We ran DFT-LDA on Ta3CN2 (Cm) and found that its theoretical band gap is 0.00 eV. We ran rev-vdW-DF2 on Zr2Si4C3Ge3 (P3m1) and found that its theoretical band gap is 0.00 eV. When Br3Li6N (I4/m, tetragonal) is calculated with HSE06@PBE, the theoretical band gap is 3.36 eV. When ordered Ge0.2Si0.8C (Cm, monoclinic) (+3% uniaxial deformation along [010]) is calculated with GFN1-xTB (tight binding), the theoretical band gap is 1.99 eV.